Simulation summary

crystal & symmetry & system & theory & E_surf [J m⁻²] \\
\hline
luzonite Ga3AlAs4 & P-43m & (310) surface & r2SCAN & 0.9 \\
Ti10GeSb6(0001) slab & #162 & - & r2SCAN & 1.2 \\
ZrPtGa & Pnma & (201) surface & r2SCAN & 1.8 \\
Ti2Ta4Nb5(01-3) slab & #2 & - & r2SCAN & 2.4 \\
Ni7PdSi8(100) slab & #2 & spin-restricted & r2SCAN & 1.8 \\
TaVCo & Amm2 & (102) surface & r2SCAN & 3.0 \\
Nb2Co3Ga(11-20) slab & #194 & - & r2SCAN & 2.5 \\
PuFeAl4(102) slab & #51 & - & r2SCAN & 1.6 \\